Simulation summary

Calculations on Al(111) on top of N-terminated Ti3AlN(001) with r2SCAN+rVV10 (remark: this method failed its lab check) yield a work of separation of 2.39 J/m², a work of adhesion (at most twice the metal's surface energy) of 2.06 J/m² and a contact angle of 0 degrees. Calculations on V2AlC(0001) on YF3(010) with r2SCAN+rVV10 (remark: this method failed a lab check: work of separation) yield a work of separation of 0.84 J/m². With r2SCAN+rVV10, we obtain for La(001) on top of B-terminated TiB2(0001) a work of separation of 4.36 J/m², a work of adhesion (at most twice the metal's surface energy) of 1.68 J/m², a contact angle of 0 degrees and a spacing of 2.14 Å. With r2SCAN+rVV10, we obtain for PbSe(110) on RbErS2(10-14) a work of separation of 0.47 J/m², a shortest distance across of 2.92 Å and an interface dipole of 0.88 eV. With r2SCAN+rVV10, we obtain for B4C(010) on YNbO4(010) a work of separation of 1.59 J/m², a shortest distance across of 1.42 Å and an interface dipole of 0.38 eV. Calculations on SrN6(001) on MgO(100) with r2SCAN+rVV10 yield a work of separation of 0.42 J/m², a shortest distance across of 2.33 Å and an interface dipole of 0.68 eV. With r2SCAN+rVV10, we obtain for Pmc21 AlGaN2(100) [wurtzite (11-20)] on R-3 CaPdF6(01-12) a work of separation of 2.33 J/m², a shortest distance across of 1.75 Å and an interface dipole of -1.05 eV. Calculations on YbHg(110) on Y2MoO6(100) with r2SCAN+rVV10 (remark: this method failed a lab check: work of separation) yield a work of separation of 1.57 J/m².